Computed values

Within r²SCAN+rVV10, orthorhombic Rb3SmSb2 in Pccm is found to have a formation energy from the elements of -0.8 eV per atom.
orthorhombic Li4O in Pmmn was studied in DFT (r2SCAN), where its formation energy from the elements equals -1.2 eV per atom.
SrIn2Ge6As2 in P-3m1 was studied in DFT (r2SCAN), where its formation energy from the elements equals -0.3 eV per atom.
AgSbS2 in P21/c was studied in DFT (r2SCAN), where its formation energy from the elements equals -0.2 eV per atom. Experimentally, AgSbS2 (phase not stated) has a formation enthalpy of -103 kJ/mol (298 K, EMF).
Within r²SCAN+rVV10, orthorhombic ZnB4Sb3 in Cmcm is found to have a formation energy from the elements of 0.3 eV per atom.
La2FeS4 in I-42d was studied in r²SCAN+rVV10, where its formation energy from the elements equals -1.8 eV per atom.
Within r²SCAN+rVV10, Bi4Fe2O9 in C2 is found to have a formation energy from the elements of -1.4 eV per atom.
Within r²SCAN+rVV10, orthorhombic Pb2S in Pmmn is found to have a formation energy from the elements of -0.4 eV per atom.
monoclinic Al5Sb4P in C2 was studied in r²SCAN+rVV10, where its formation energy from the elements equals -0.3 eV per atom.
monoclinic (H3O)Fe2O(AsF6)4F in Pm was studied in r²SCAN+U+rVV10, where its formation energy from the elements equals -2.2 eV per atom.
Within r²SCAN+rVV10, triclinic In9C20F18 in P1 is found to have a formation energy from the elements of -1.4 eV per atom.
orthorhombic BaGe2NbN5 in P2_12_12_1 was studied in DFT (r2SCAN), where its formation energy from the elements equals -0.7 eV per atom.